Computed values

With rev-vdW-DF2, we obtain for CHOH adsorbed on Mo(321) with an I precoverage of 5.4 nm⁻² (1.11 nm² cell) a closest C(ads)–Mo(surf) contact of 2.12 Å, a closest O(ads)–Mo(surf) contact of 2.20 Å, a r(C–H) within the adsorbate of 1.10 Å, a r(C–O) within the adsorbate of 1.60 Å and a r(O–H) within the adsorbate of 0.98 Å.